Calculated properties

Crystal; System; Method; Remark; Bond dissociation energy at 0 K [eV]
the gas-phase dissociation CoF(iPr-amd) → CoF + iPr-amd; iPr-amd: N,N'-diisopropylacetamidinato; B2GP-PLYP-D3(BJ)//ωB97X-D3(BJ); "not checked against measurements; a ground state's spin is unsure"; 4.41
gas-phase dissociation Te(tBu)Cl → TeCl + tBu; -; PBE0-D3(BJ)//ωB97X-D3(BJ); not checked against measurements; 1.99
gas-phase dissociation FeCp2 → FeCp + Cp; -; CCSD(T)//ωB97X-D3(BJ); "not checked against measurements; some of this molecule's thresholds have a large triples correction; a ground state's spin is unsure"; 4.97
the gas-phase dissociation VCl3(OSiMe3) → VCl3 + OSiMe3; -; r2SCAN-D4//ωB97X-D3(BJ); not checked against measurements; 4.23